{"formula": "orthorhombic Ta2CN (100) surface", "sg": "Imm2", "case": "7.4 Å thick film", "xc": "PW91", "DOS within ~0.2 eV of E_F [states/eV per atom]": 0.563}
{"formula": "β-SrSi2", "sg": "I41/amd", "case": "(110) surface, 7.8 Å film", "xc": "PBE+D3", "DOS within ~0.2 eV of E_F [states/eV per atom]": 0.446}
{"formula": "vaesite (NiS2)", "case": "(001)-oriented surface, 8.3 Å thick film", "xc": "PBEsol", "DOS within ~0.2 eV of E_F [states/eV per atom]": 0.635}
{"formula": "rhombohedral NiAl (10-10) surface", "sg": "R-3m", "case": "3.9 Å thick film", "xc": "r2SCAN", "DOS within ~0.2 eV of E_F [states/eV per atom]": 0.652}